Computed values

compound; symmetry; functional; bulk modulus [GPa]
orthorhombic MoGeSb; #59; DFT-r2SCAN; 137
orthorhombic Pr2BeSi2B3; #65; DFT-PBE; 114
LuNi3Zn2; P6/mmm; DFT-r2SCAN; 141
tetragonal La2Mn2O3Se2; #139; DFT-r2SCAN; 83
hexagonal GdGa3; #194; DFT-r2SCAN; 76
orthorhombic ScCuAl2; #63; DFT-r2SCAN; 105
La3Ni2B2N3; I4/mmm; DFT-PBE; 143
tetragonal FeGa2Se4; #82; r2SCAN+rVV10; 44
orthorhombic CrTiN2; #44; DFT-PBE; 303
tetragonal Mg2Ir5ZnB2; #127; DFT-PBE; 205
LaTaO4; P2/c; DFT-r2SCAN; 146
orthorhombic RbNaCu2O4; #65; r2SCAN+rVV10; 45
triclinic Cd13Sb10; #1; r2SCAN+rVV10; 49
tetragonal Hf4Ag3; #139; DFT-r2SCAN; 122
hexagonal HfZrCo6B4; #191; DFT-r2SCAN; 261
orthorhombic ScRhAs; #62; DFT-r2SCAN; 155